vdW-DF-cx run on InCuRhZr, (110)-oriented slab, t ≈ 9 Å, outermost Cu atoms replaced with Au finished: workfunction = 4.24 eV
DFT-LDA run on CuSrAs(11-20) (space group No. 187), 6.2 Å slab finished: workfunction = 3.71 eV
TASK run on Pt5Rh2Mo2(100) (space group No. 12), 8.2 Å slab finished: workfunction = 4.57 eV
HSE06 hybrid DFT run on ReTaSi(10-10) (space group No. 189), 11.8 Å slab finished: workfunction = 4.69 eV
r2SCAN+rVV10 run on Mn2ZrGe2 (space group I4/mmm), (100) surface, 7.5 Å film finished: workfunction = 4.52 eV
HSE06 hybrid DFT run on Al5NiPtBa(100) (space group No. 44), 6.2 Å slab finished: workfunction = 3.66 eV
HISS run on CoLaGeN(100) (space group No. 129), 7.6 Å slab (remark: doubtful: this k-mesh is coarse for a metal) finished: workfunction = 2.69 eV
HSE06 hybrid DFT run on CmAs, (001)-oriented slab, ~12 Å thick, outermost Cm replaced by Y finished: workfunction = 4.10 eV
BEEF-vdW run on Ga2ZnSr(110) (space group No. 63), 8.5 Å slab finished: workfunction = 2.65 eV
SCAN+rVV10 run on PtPdTe3S, Au substituting for Pt in a sheet, 1 in 4 (remark: doubtful) finished: workfunction = 4.40 eV
r2SCAN meta-GGA run on NiSeS, two-dimensional (2D) nanosheet finished: workfunction = 4.99 eV
r2SCAN meta-GGA run on Ni8Co4Fe(100) (space group No. 12), 11.6 Å slab finished: workfunction = 4.46 eV
DFT (PBEsol) run on Co4FeGe, (100)-oriented slab, approximately 15 Å thick, indexed in the ordered unit cell, with Ir on the outermost Co sites finished: workfunction = 5.20 eV
MS-B86bl run on AlB2-type ZrB2 (space group P6/mmm), (10-11) surface, 12.9 Å film finished: workfunction = 3.92 eV [expt.: ZrB2 (P6/mmm): work function = 3.7 eV (probably effective work function, type uncertain, thermionic emission)]
rev-vdW-DF2 run on ZrHf2Se4Te2 (space group No. 8), two-dimensional (2D) nanosheet, 1 monolayer finished: workfunction = 5.06 eV
r2SCAN+D3(BJ) run on Mg6Sn5Bi (space group Immm), (001) surface, 7.2 Å film (remark: doubtful) finished: workfunction = 4.00 eV
HSE06 hybrid DFT run on GaPt3Sc4(11-20) (space group No. 166), 11.6 Å slab finished: workfunction = 3.78 eV
DFT-LDA run on TaSe3 (space group No. 11), two-dimensional (2D) nanosheet, 1 monolayer finished: workfunction = 5.24 eV
DFT-LDA run on ZnSnSbBi(11-20) (space group No. 160), 9.1 Å slab finished: workfunction = 4.56 eV
WC run on Ga2RhMg3(010) (space group No. 71), 8.8 Å slab finished: workfunction = 3.82 eV
HISS run on AlGa3Ba, (100)-oriented slab, approximately 11 Å thick finished: workfunction = 3.60 eV
r2SCAN meta-GGA run on Mg2Y3Sc, (101) film, about 14 Å thick ({301} on the underlying tetragonal axes), with Li for the outermost Mg finished: workfunction = 3.09 eV
DFT (PBEsol) run on YNbSi (space group I4/mmm), (100) surface, 7.9 Å film finished: workfunction = 3.58 eV
HISS run on YSc2Ni3, (110) film, about 9 Å thick, with Hf for the outermost Sc finished: workfunction = 3.40 eV
r2SCAN meta-GGA run on CrV2B6(10-10) (space group No. 191), 8.9 Å slab (remark: doubtful) finished: workfunction = 5.30 eV
EV93 run on Al4AgYGe2(10-10) (space group No. 166), 6.1 Å slab finished: workfunction = 3.73 eV
DFT-LDA run on CaCu2Si (space group R-3m), (11-20) surface, 8.1 Å film finished: workfunction = 4.11 eV
DFT-LDA run on VMo2 (space group C2/m), (001) surface, 4.4 Å film finished: workfunction = 5.04 eV
r2SCAN+rVV10 run on RhLa2As2(11-20) (space group No. 194), 8.5 Å slab finished: workfunction = 3.65 eV
DFT (PBEsol) run on Fe2MnF8(110) (space group No. 121), 10.0 Å slab (remark: not the ground state) finished: workfunction = 6.60 eV
r2SCAN+rVV10 run on InNi2PdSb(11-20) (space group No. 156), 4.2 Å slab finished: workfunction = 4.53 eV
DFT (PBEsol) run on GaCuAuSc(110) (space group No. 216), 11.2 Å slab finished: workfunction = 4.14 eV